Calculated properties

| crystal | space group | functional | product of resistivity and electron mean free path along the least favourable axis [×10⁻¹⁶ Ω m²] |
|---|---|---|---|
| hexagonal Sc3Cu2Ag3 | P-62m, hexagonal | r2SCAN | 22.8 |